DFT results

Q: What does LDA give for tetragonal (P42/nmc) ZrO2 with Lu on 12.5% of the cation sites and Nb on 12.5% of the cation sites (stress-free, one quasi-random Zr24Lu4Nb4O64 cell) (remark: the same calculation in r2SCAN+rVV10 missed its lab check)?
A: The average clamped static dielectric constant is 36.1, the lowest principal static dielectric constant at constant strain is 24.6, the ε_2^S (static, ε_1^S ≤ ε_2^S ≤ ε_3^S, principal values) is 37.4 and the maximum principal static dielectric constant, strain-clamped is 46.3.

Task: estimate the HSE result for nitrogen substituting for oxygen in amorphous indium gallium zinc oxide (In:Ga:Zn = 2:1:1) (at an O site originally bonded to Ga at 1.87 Å, In at 2.05 Å, In at 2.14 Å) (remark: a learned potential made the glass; not checked against measurements, and a related check on crystals missed; the RPA puts such levels lower in energy; one site in one model).
Answer: (+1/-1) defect level below the bottom of the conduction band 0.84 eV

Q: What does harmonic transition-state theory on r2SCAN+rVV10//rev-vdW-DF2 give for the F-transfer step from adsorbed CF₃C(O)O to the Cu(111) surface, CF₃C(O)O* → CF₂C(O)O* + F* (remark: the same calculation in rev-vdW-DF2 missed its lab check on barriers)?
A: The lg(k_fwd/s⁻¹) at 200 °C is 0.3, the lg(k_fwd/s⁻¹) at 300 °C is 2.5, the lg(k_fwd/s⁻¹) at 400 °C is 4.2 and the lg(k_rev/s⁻¹) at 300 °C, site-normalised, unit coverages is 6.1.

Q: What does rev-vdW-DF2//r2SCAN+rVV10 give for the reaction N-H* + Hf(NMe2)4 → N-Hf(NMe2)3* + HNMe2 (first ligand exchange) on β-Si₃N₄(0001) surface with 6.0 NH₂/nm² and 6.0 NH/nm² (1.50 nm² cell) (remark: r2SCAN+rVV10 missed its lab check on barriers)?
A: The E_a from the adsorbed state is 0.80 eV, the transition-state energy relative to the separated reactants is 0.04 eV, the backward barrier from the adsorbed products is 0.52 eV and the overall activation energy, largest rise from any state to a later one, with desorption included is 0.80 eV.

Q: What does r2SCAN-D4/SMD//B3LYP-D4 with no outer waters give for the aqueous conversion of [Ga(C4H5NO4)(H2O)3]⁺ (octahedral, singlet, ligand bound by 1 amine N and 2 carboxyl O) to [Ga(C4H6NO4)(OH)(H2O)3]⁺ (octahedral, singlet, ligand bound by 1 amine N and 1 carboxyl O, protonated at carboxyl O) (balanced by liquid water; ligand, in any protonation state: iminodiacetate) (remark: not checked against measurements)?
A: The ΔG⦵ at 25 °C is 37.0 kJ/mol.

Task: estimate the RPBE result for a 6-atom platinum nucleus on the clean TaC(100) surface (lowest form found, unreacted with the surface) (remark: the same calculation in r2SCAN+rVV10 missed its lab check).
Answer: energy gain per atom on clustering of isolated adatoms (positive if clustering is favourable) 0.45 eV, E/atom above the bulk metal 0.23 eV, energy released per atom on forming the adsorbed cluster from free gas-phase atoms (positive if exothermic) 4.60 eV, energy cost of dividing into two surface-bound clusters with 4 and 2 atoms 0.53 eV and energy cost of dividing into two surface-bound clusters with 3 and 3 atoms 0.65 eV

Q: What does HSE06 on r2SCAN geometries give for a Ga atom (neighbours O at 1.89, 1.97, 1.97 and 2.06 Å; H at 1.64 Å; nearest metal Ga at 3.02 Å; 1.64 Å from the defect) at interstitial H (charge -1; as H on metal; nearest metals Ga at 1.6 Å, Zn at 1.8 Å, Ga at 3.0 Å, Ga at 3.3 Å and Zn at 3.4 Å) in amorphous multicomponent oxide with In, Ga and Zn cations in a mole ratio of 1:3:2 (remark: such values missed their lab check; a learned potential made the glass; usually not the lowest form at this charge; the sign means little, as η is near 1)?
A: The nuclear quadrupole coupling constant C_Q of ⁷¹Ga is -15.5 MHz and the quadrupole asymmetry parameter η is 0.92.

Q: What does rev-vdW-DF2//r2SCAN+rVV10 give for the reaction RuCpEt(CO)2 → Ru(C5H5)Et(CO)* + CO (RuCpEt(CO)2 = dicarbonyl(cyclopentadienyl)(ethyl)ruthenium) on AlN(0001) slab in which three of every four top aluminum atoms carry NH₂ and the fourth carries NH₃ (1.00 nm² cell) (remark: r2SCAN+rVV10 missed its lab check on barriers; a lower path may exist; the polar slab has an unscreened field)?
A: The activation barrier relative to the adsorbed state is 2.21 eV and the transition-state energy relative to the separated reactants is 1.68 eV.

Task: estimate the LC-ωPBE-D3(BJ)/SMD//B3LYP-D4 result for the aqueous oxidation of the Si-Si bond of Si(OH)3-SiH2OH (a cluster model of silicon) by HO2⁻ (3 further explicit waters, etchant at 1 mol/L, multistep oxidation) (remark: this method missed its lab check; the change with temperature is unreliable; rough, as its top isn't a saddle).
Answer: log₁₀(k_TST/s⁻¹) per bond (80 °C, [etchant] = 1 M) 5.7

Q: What does GGA-PBEsol give for Ru(0001) with 25% of its top-layer atoms replaced by Mn (remark: the added element's arrangement is assumed)?
A: The work function is 5.01 eV.

Q: What does HSE06 (relaxed in HSE06) give for a-InGaZnO₄ (cooled at 270 K/ps) with interstitial O (at a site where it rests at charge 0 as a peroxide ion, with O bonded to Zn at 2.00 Å, In at 2.09 Å, and O bonded to In at 2.12 Å, Zn at 2.27 Å, Zn at 2.32 Å, Fermi level at the conduction band minimum, against ½O2) (remark: a learned potential made the glass; not checked against measurements, and a related check on crystals missed; one site in one model; includes a lasting rearrangement of the glass)?
A: The energy required to form the defect in charge state -1 is -0.67 eV and the energy required to form the defect in charge state -2 is -1.49 eV.

Task: estimate the r²SCAN result for a Ga atom (neighbours O at 1.86, 1.92, 1.92, 2.04 and 2.13 Å; nearest metal Ga at 3.01 Å; 4.83 Å from the defect) at an O vacancy holding two H (charge +1; as H2; the missing O was bonded to 3 Ga; nearest metals Ga at 1.7 Å, Ga at 2.6 Å, Ga at 2.8 Å, Ga at 2.9 Å and Ga at 3.4 Å) in amorphous Ga-Zn-O with Ga:Zn = 5:1 (remark: not checked against measurements; a learned potential made the glass; this method's Ga and In couplings were 30 to 70% too small in two measured radicals; the isotropic part lacks core polarization; this form is never the stable one in HSE06).
Answer: isotropic average Tr(A)/3 of the ⁶⁹Ga hyperfine tensor 70.2 MHz, ⁶⁹Ga hyperfine tensor principal component with the smallest absolute value 68.1 MHz, ⁶⁹Ga hyperfine tensor eigenvalue of second-largest magnitude 68.4 MHz and largest-magnitude ⁶⁹Ga A-tensor principal component 74.1 MHz

Q: What does LAK on r2SCAN geometries give for an O atom (bonded to 3 In and 1 Zn; to 4 In and 1 Zn without the defect; 3.34 Å from the defect) at an O vacancy (charge +2; the missing O was bonded to 4 In; nearest metals In at 2.1 Å, In at 2.2 Å, In at 2.4 Å, In at 2.8 Å and In at 3.6 Å) in amorphous In-Zn-O with In:Zn = 5:1 (remark: such values missed their lab check; a learned potential made the glass)?
A: The ¹⁷O quadrupolar coupling constant C_Q is -1.07 MHz.

Q: What does HSE06 on r2SCAN geometries give for a Ga atom (neighbours O at 1.83, 1.90 and 1.91 Å; nearest metal Zn at 2.86 Å; 1.88 Å from the defect) with the most spin in its sphere at an O vacancy (charge +1; the missing O was bonded to 1 In and 2 Ga; nearest metals Ga at 1.7 Å, Ga at 1.9 Å, In at 2.6 Å, Ga at 3.1 Å and Zn at 3.4 Å) in amorphous In-Ga-Zn oxide (In:Ga:Zn = 2:1:2) (remark: a learned potential made the glass; this form is never the stable one in HSE06)?
A: The s-projected atomic spin population (PAW sphere) is 0.060 electrons, the p-projected spin density integrated over the atomic PAW sphere is 0.085 electrons and the d component of the site-projected spin magnetisation (PAW sphere) is 0.015 electrons.

Task: estimate the rev-vdW-DF2 result for AlClI(ads) → AlI(ads) + Cl(ads) on Al-terminated θ-phase CuAl₂(001).
Answer: breaking Al-Cl bond distance at the TS 2.70 angstrom, magnitude of the imaginary vibrational wavenumber at the saddle point, slab kept rigid 25 1/cm, q_ads(TS), net Bader charge -1.03 e and ZPE correction to E_a,fwd -0.02 eV

Task: estimate the HSE06//r2SCAN+rVV10 result for the reaction O(surface) + F2(g) → 2 F(surface) + 1/2 O2(g) on initially bare bixbyite In2O3(111), after replacing 10.1 O per nm² by 2 F each (1.78 nm² cell) (remark: not checked against measurements; a rebuilt layer, which a real surface needn't reach).
Answer: average ΔE of reaction over the coverage range from zero to the present coverage -4.40 eV